CF3C(O)2CHC(CF3)O(ads) → CHC(CF3)O(ads) + CF3C(O)O(ads) on Ir(111)
functional: harmonic transition-state theory on r2SCAN+rVV10//rev-vdW-DF2
remark: the same calculation in rev-vdW-DF2 missed its lab check on barriers
decadic logarithm of the forward rate coefficient in s⁻¹ at 200 °C: 11.4
decadic logarithm of the forward rate coefficient in s⁻¹ at 300 °C: 11.7
decadic logarithm of the forward rate coefficient in s⁻¹ at 400 °C: 11.9
log10 k_b (s⁻¹ per site, unit coverages) at 300 °C: 2.7

rearranged form of bare C54-TiSi2(001), after adsorbing 7.7 Cl per nm², removal of one surface atom as TiCl(g), 1.57 nm² slab cell
functional: RPBE//r2SCAN+rVV10
remark: not checked against measurements; a rebuilt layer, which a real surface needn't reach; an upper bound
energy cost of removal at the easiest site found, with any ligands abstracted from the surface: 5.01 eV

aminated monoclinic HfO2(001), with 3.8 bridging NH2 and 3.8 bridging OH per nm², band of the bend of OH bonded to two Hf (the lower in wavenumber of 2 such; 4 modes per cell), 1.1 nm² per periodic cell
functional: rev-vdW-DF2
remark: not checked against measurements
IR intensity per cell with the field normal to the surface: 56 km/mol

Pd on Pt's site in free-standing monolayer 1T-PtSe2
functional: r2SCAN+rVV10
remark: not checked against measurements
formation energy when neutral (from fcc Pd and fcc Pt): 0.47 eV

amorphous Si2N2O network, one Ne atom, at one cell's bottleneck, in a ring of 5 Si, 4 N and 1 O atoms, centred 2.07 Å from the nearest atom of the undisturbed glass, closest contact Ne to N 2.31 Å, at the transition state
functional: r2SCAN+rVV10
remark: a learned potential made the glass
highest harmonic normal-mode frequency of the gas species with the glass network fixed: 420 cm-1
guest harm. vib. freq. (2nd highest, glass fixed): 290 cm-1

a-SiO2 (4.1 OH/nm²), surface Si atom (bonded to 3 O, and to C of the adsorbate; 3.5 Å below the adsorbate-free surface's top heavy atom) beside reacted AlMe2(OiPr) (split into C4H10AlO (on O) and CH3 (on Si)), adsorbed at a surface density of 0.69 × 10¹⁴ per cm²
functional: PBEsol ΔSCF on r2SCAN+rVV10 geometries
remark: its lab check passed, but had no case like this; one small patch, and a learned potential made the glass; the surface is metastable, as it has a lower form; other products may be lower
binding energy E_b of the silicon 2p3/2 level with respect to the vacuum level of the surface without adsorbates (calibrated to one measured line): 107.98 eV
ΔBE(Si 2p3/2) vs. the substrate peak: -0.61 eV

the aqueous equilibrium [CoCl5(H2O)]²⁻ ⇌ [CoCl5(OH)]³⁻ + H⁺
functional: PBE0-D3(BJ)/SMD//B3LYP-D4 with no outer waters and a literature proton hydration energy
remark: the same calculation in ωB97M-V/SMD missed its lab check; the method's mean absolute error on like measurements is 4.1 log units; a closed shell was kept, though an open one is lower; a species may have a lower form
−log K_a at 25 °C: 19.6

Si(110), with one H on each top Si atom, etch step (*Si)(*SiH)SiF2 + HF(g) → (*Si)SiF3 + *SiH2 (HF breaking the Si-Si chain bond; once the site has reacted with 1 HF), 1.25 nm² cell
functional: HSE06-D3(BJ)//r2SCAN+rVV10
remark: its k-points omit Γ, so the gap may be too wide
computed electronic band gap of the thin slab prior to the step, with surface states included: 2.49 eV
vacuum-aligned HOMO level of the starting slab: -5.75 eV
lowest unoccupied orbital energy of the initial slab on the absolute vacuum scale: -3.26 eV
computed E_gap (thin slab, incl. surface states, TS): 2.41 eV
computed HOMO–LUMO gap of the thin slab with the reaction products adsorbed, including surface states: 2.45 eV

clean Mo(110), one impact of a neutral 15 eV Ar atom, incident perpendicular to a 0 K slab, targeted 0.1 Å from the uppermost Mo atom, undeflected path passing 0.10 Å from a top Mo atom and 1.47 Å from one 2.1 Å below the top
functional: r2SCAN molecular dynamics
remark: one trajectory, not a mean
depth of the lowest point of the Ar trajectory below the topmost target atom (negative above it): -1.54 angstrom
projectile–Mo distance of closest approach: 1.65 angstrom
energy of the most energetic Mo recoil in the target: 8.71 eV

B19 WIr (Pmma)
functional: RPBE
remark: not checked against measurements
electron-phonon coupling parameter: 0.464
λ_tr along the a axis: 0.473
electron–phonon transport coupling parameter λ_tr for current along b: 0.500
λ_tr along the c axis: 0.390
ω_log: 16.3 meV

a-InGaZnO (In:Ga:Zn = 5:1:6), O atom (bonded to 1 In, 1 Ga and 1 Zn; 3.14 Å from the defect) at an O vacancy (charge 0; the missing O was bonded to 2 In and 1 Ga; nearest metals Ga at 1.5 Å, In at 1.8 Å, Zn at 3.2 Å, In at 3.3 Å and Zn at 3.4 Å)
functional: DFT (r2SCAN)
remark: not checked against measurements; a learned potential made the glass; includes a lasting rearrangement of the glass; with the core hole its sign may differ
O 1s binding energy shift without final-state effects, relative to the O average in the defect-free film: 0.04 eV
initial-state oxygen 1s core-electron binding energy minus that of the same atom without the defect: -0.40 eV

freestanding Hf0.5Zr0.5O2 membrane with (001) faces and 5 cation layers, derived from the monoclinic P21/c polymorph, alternating Hf and Zr planes, bare surfaces
functional: r2SCAN+rVV10
remark: not checked against measurements
surface energy (mean of both faces): 1.92 J m⁻²
relative energy ΔE referenced to monoclinic P21/c bulk: 636.4 meV per cation
parent-crystal ΔE vs. bulk monoclinic (P21/c): 0.4 meV per cation
abs(E_vac(top face) − E_vac(bottom face)): 0.06 eV

the reaction cyclo[C(O)CCHCHCHCHCHCH]* + O* → cyclo[C(O)CCCHCHCHCHCH]* + OH* on Cu(111)
functional: harmonic transition-state theory on RPBE//rev-vdW-DF2
log₁₀(k_1/s⁻¹), forward step, per site with θ = 1 for each adsorbed reactant, T = 200 °C: 3.4
log₁₀(k_1/s⁻¹), forward step, per site with θ = 1 for each adsorbed reactant, T = 300 °C: 5.3
log₁₀(k_1/s⁻¹), forward step, per site with θ = 1 for each adsorbed reactant, T = 400 °C: 6.6
log10 k_b (s⁻¹ per site, unit coverages) at 300 °C: 3.9

2H-WSe2, substitutional P on the Se site (P(Se)), 2H polytype, at the measured lattice, charge -1, atom: Se with 3 W at 2.52 Å, 3.3 Å from the defect
functional: PBEsol ΔSCF on r2SCAN geometries
remark: such values missed their lab check, which had only other elements
Se 3d core-electron binding energy shift (ΔCEBE) relative to the pristine lattice: -0.42 eV

an adlayer of OH on W(110), 1.14 nm² cell
functional: RPBE//rev-vdW-DF2
mean energy of formation per adsorbate from H2O(g) and H2(g) at 0.9 per nm²: -0.78 eV
mean energy of formation per adsorbate from H2O(g) and H2(g) at 3.5 per nm²: -0.81 eV
mean energy of formation per adsorbate from H2O(g) and H2(g) at 5.3 per nm²: -0.82 eV
mean energy of formation per adsorbate from H2O(g) and H2(g) at 7.0 per nm²: -0.81 eV
mean energy of formation per adsorbate from H2O(g) and H2(g) at 8.8 per nm²: -0.78 eV
mean energy of formation per adsorbate from H2O(g) and H2(g) at 10.5 per nm²: -0.77 eV

gaseous ZrCp2Me2, name: bis(cyclopentadienyl)dimethylzirconium
functional: B2GP-PLYP-D3(BJ)//ωB97X-D3(BJ)
remark: not checked against measurements
ionisation energy (vertical): 8.43 eV
adiabatic ionisation energy: 7.63 eV
adiabatic electron affinity (EA_a): 0.13 eV
vertical detachment energy of the anion: 0.33 eV

a-InGaZnO (In:Ga:Zn = 1:3:2), Ga atom (bonded to 4 O; 3.37 Å from the defect) at an O vacancy holding one H (charge -1; as H on metal; the missing O was bonded to 1 In, 1 Ga and 2 Zn; nearest metals Ga at 1.5 Å, Zn at 1.9 Å, Zn at 2.6 Å, In at 2.7 Å and Ga at 3.6 Å)
functional: LAK on r2SCAN geometries
remark: such values missed their lab check; a learned potential made the glass; it may ionize in a larger cell; metals trap two of the electrons, and in HSE06 such forms are almost never as stable as charge +1
⁷¹Ga NMR quadrupolar coupling parameter C_Q: 19.3 MHz

a-InGaZnO (In:Ga:Zn = 3:1:2), O atom (bonded to 3 In and 1 Zn; 3.41 Å from the defect) at interstitial H (charge +1; as a hydroxyl; nearest metals In at 2.6 Å, In at 2.6 Å, In at 2.7 Å, In at 3.1 Å and In at 3.3 Å)
functional: DFT (r2SCAN)
remark: such values missed their lab check; a learned potential made the glass
C_Q(¹⁷O): 4.07 MHz
η_Q: 0.37

hydroxylated monoclinic ZrO2(001), with 7.5 bridging OH per nm², reaction O-H* + Hf(NEtMe)4 → O-Hf(NEtMe)3* + HNEtMe (first ligand exchange), A_cell = 1.07 nm²
functional: RPBE//r2SCAN+rVV10
remark: r2SCAN+rVV10 missed its lab check on barriers
overall barrier E_b (biggest climb from any state to a downstream state, up to and including desorption): 1.81 eV

the gas-phase dissociative ionization e⁻ + ZrOCl → ZrO + Cl⁺ + 2 e⁻
functional: r2SCAN-D4//ωB97X-D3(BJ)
remark: not checked against measurements; a ground state's spin is unsure
0 K thermochemical limit for the reaction: 17.99 eV

hafnium rhodium germanide (HfRhGe) (P-62m), r2SCAN-optimized geometry
functional: HSE06 + Boltzmann transport with a constant mean free path
remark: not checked against measurements
relative resistivity change in a transverse magnetic field (orbital effect, averaged over three axes, B times mean free path of 100 T nm): 1.5 %
relative resistivity change in a transverse magnetic field (orbital effect, averaged over three axes, B times mean free path of 1000 T nm): 54 %
three-axis-averaged longitudinal orbital magnetoresistance at Bλ = 100 T·nm: 0.70 %
three-axis-averaged longitudinal orbital magnetoresistance at Bλ = 1000 T·nm: 18 %

(0001) surface of β-Si3N4 with NH2 and NH coverages of 6.0 and 6.0 nm⁻², Si atom (in Cl2HSi; bonded to H and 2 Cl, and to N of the surface) of the adsorbed product of the step N-H* + SiHCl3 → N-SiHCl2* + HCl, adsorbed at a surface density of 0.67 × 10¹⁴ per cm²
functional: HSE06 ΔSCF on r2SCAN+rVV10 geometries
remark: not checked against measurements; the product may have lower forms
Si 2p3/2 core-level binding energy shift ΔE_B referenced to Si coordinated by H and 3 Cl in the free SiHCl3 molecule: -2.88 eV

CoCl2* + Si(CH3)3* → CoCl* + SiCl(CH3)3* on Co(0001)
functional: harmonic transition-state theory on RPBE//rev-vdW-DF2
remark: the saddle is only one stage's, and another may be higher; DFT didn't follow the whole path
log₁₀(k_1/s⁻¹), forward step, per site with θ = 1 for each adsorbed reactant, T = 200 °C: -3.1
log₁₀(k_1/s⁻¹), forward step, per site with θ = 1 for each adsorbed reactant, T = 300 °C: -0.5
log₁₀(k_1/s⁻¹), forward step, per site with θ = 1 for each adsorbed reactant, T = 400 °C: 1.4
log10 k_b (s⁻¹ per site, unit coverages) at 300 °C: -0.2

amorphous indium-zinc oxide (1:3 In:Zn), In atom (bonded to 5 O; 3.96 Å from the defect) at interstitial H (charge -1; as H on metal; nearest metals Zn at 1.6 Å, Zn at 1.9 Å, In at 2.7 Å, Zn at 2.9 Å and Zn at 2.9 Å)
functional: DFT (r2SCAN)
remark: such values missed their lab check, which had only other elements; a learned potential made the glass; usually not the lowest form at this charge; includes a lasting rearrangement of the glass
¹¹⁵In NMR quadrupolar coupling parameter C_Q: -117 MHz
η_Q: 0.53

acetylacetone (enol) adsorbed on amorphous Al2O3 with 7.2 F per nm², coverage 0.90 per nm², intact
functional: r2SCAN+rVV10
remark: one small patch, and a learned potential made the glass; the surface is metastable, as it has a lower form
Bader charge on the adsorbate (net, positive for electron loss): 0.02 e
adsorbate-induced shift of the vacuum level: -1.28 eV

the product complex of the gas-phase silylation ZrCl4 + SiH2Cl2 → Zr(SiHCl2)Cl3 + HCl, singlet
functional: ωB97M-V//ωB97X-D3(BJ)
remark: not checked against measurements
298 K enthalpy referenced to the isolated reactants: 155.9 kJ/mol

wurtzite CdS, interstitial O (O(i)), growth conditions chosen to minimise the dopant's formation energy, O chemical potential -1.98 eV referenced to the element
functional: r2SCAN+rVV10 with HSE06 band edges
remark: a lower state may be missing; the defect may not keep this charge in a larger cell; not checked against measurements
formation energy at the VBM for charge state +2: 2.02 eV

the gas-phase reaction TiMe4 + H2S → TiMe3(SH) + CH4
functional: transition-state theory on ωB97M-V//PBE0-D3(BJ)
remark: not checked against measurements; the barrier from the reactants' complex may be much higher
decadic logarithm of the rate per molecule (s⁻¹) at T = 200 °C with 100 Pa of the co-reactant: -2.5
decadic logarithm of the rate per molecule (s⁻¹) at T = 300 °C with 100 Pa of the co-reactant: -1.5
decadic logarithm of the rate per molecule (s⁻¹) at T = 400 °C with 100 Pa of the co-reactant: -0.8

gaseous ZrCl2(OH)2, name: dichlorodihydroxozirconium
functional: ωB97X-D3(BJ)
zero-point energy: 0.742 eV
smallest harmonic wavenumber: 98 cm-1
highest harmonic vibrational frequency: 4007 cm-1

amorphous In-Ga-Zn oxide (In:Ga:Zn = 4:2:3), O atom (bonded to 3 In and 1 Zn; 3.90 Å from the defect) at an O vacancy (charge 0; the missing O was bonded to 2 In and 1 Ga; nearest metals Ga at 1.6 Å, In at 1.8 Å, In at 1.9 Å, In at 3.1 Å and Ga at 3.3 Å)
functional: DFT (r2SCAN)
remark: not checked against measurements; a learned potential made the glass; with the core hole its sign may differ
O 1s binding energy shift without final-state effects, relative to the O average in the defect-free film: 0.13 eV
initial-state oxygen 1s core-electron binding energy minus that of the same atom without the defect: -0.07 eV

a-InGaZnO (In:Ga:Zn = 1:4:1), Ga atom (bonded to 4 O; 3.84 Å from the defect) at an O vacancy (charge 0; the missing O was bonded to 1 In and 2 Ga; nearest metals Ga at 1.6 Å, Ga at 1.7 Å, In at 2.0 Å, Ga at 3.0 Å and Ga at 3.3 Å)
functional: LAK on r2SCAN geometries
remark: such values missed their lab check; a learned potential made the glass; the sign means little, as η is near 1
⁷¹Ga NMR quadrupolar coupling parameter C_Q: 13.4 MHz

Br-loss channel forming BH⁻ in DEA to gaseous BHBr
functional: CCSD(T)//ωB97X-D3(BJ)
remark: not checked against measurements
0 K thermochemical limit for the reaction: 3.39 eV